First-principles data

According to r2SCAN, titanite-type MnSi₂O₅ (in the ferromagnetic phase) has a largest on-site spin moment of 4.105 Bohr magnetons.
According to HSE06, NaMnVF₆ (P4₂nm, #102) has a largest on-site spin moment of 4.640 Bohr magnetons.
At the PBE level, Li₂Cr₃NbO₈ (R-3m, #166) (in the unit cell of Li₂Ti₃NbO₈) shows a largest on-site spin moment of 2.813 Bohr magnetons.
At the PBE level, a two-dimensional structure of CrSBr (in-plane uniaxial ε = +2.4%, ⊥ shortest lattice translation, other dimensions kept constant) shows a largest on-site spin moment of 2.935 Bohr magnetons, a strain energy of 4.636 meV/atom and a uniaxial membrane stress (negative in compression) of 2.217 N/m.